Simulation summary

B8N4As3P (space group R3m) was studied in PBEsol, where its ΔE_mix vs. R3m B2NP and R3m B2NAs equals 5.450 meV/atom.